rhombohedral ZrTiS$_3$ in R$\bar{3}$ by LDA => crystallographic density D$_x$ 4.22 g/cc, E$_{compound}$ − E$_{competing}$ phases 70 meV/atom, total DOS at the Fermi energy 0.49 per eV per atom
cubic HfMo in Pm$\bar{3}$m by r2SCAN => crystallographic density D$_x$ 12.56 g/cc, E$_{compound}$ − E$_{competing}$ phases 187 meV/atom, cohesive energy 5.93 eV atom⁻¹, total DOS at the Fermi energy 1.83 per eV per atom
cubic NbNi$_2$Zn in Fm$\bar{3}$m by r2SCAN => crystallographic density D$_x$ 8.86 g/cc, E$_{compound}$ − E$_{competing}$ phases 33 meV/atom, cohesive energy 4.53 eV atom⁻¹
orthorhombic Pd$_5$Cu$_2$In$_2$ in Cmcm by r2SCAN => crystallographic density D$_x$ 10.80 g/cc, cohesive energy 4.09 eV atom⁻¹, total DOS at the Fermi energy 0.268 per eV per atom
tetragonal GaMoO$_4$ in I4$_1$md by r²SCAN+U => crystallographic density D$_x$ 5.99 g/cc, E$_{compound}$ − E$_{competing}$ phases 20 meV/atom
rhombohedral PbNb2O6 in R3m by r2SCAN => crystallographic density D$_x$ 6.55 g/cc, E$_{compound}$ − E$_{competing}$ phases 7 meV/atom, cohesive energy 6.24 eV atom⁻¹ [lab value: density 6.48 g/cm³ (changbaiite)]
monoclinic ScSbS$_3$ in P2$_1$/m by r2SCAN => crystallographic density D$_x$ 3.62 g/cc, E$_{compound}$ − E$_{competing}$ phases 46 meV/atom, cohesive energy 4.27 eV atom⁻¹
GaAlO3 in Pnma by r2SCAN => crystallographic density D$_x$ 4.90 g/cc, E$_{compound}$ − E$_{competing}$ phases 4 meV/atom, cohesive energy 5.68 eV atom⁻¹